First-principles data

rev-vdW-DF2 on r²SCAN+rVV10 geometries gives one Ar atom on free-standing monolayer 1H-MoSe2 with O in place of one Se of the upper face (remark: r2SCAN+rVV10 missed its lab check on the few such cases measured; bonds of the sheet break open; new bonds form within the sheet; assumes that the spin changes freely; partly strain, at r2SCAN+rVV10's lattice constant) a barrier to pass through the sheet from its physisorption well on the upper side of 8.49 eV.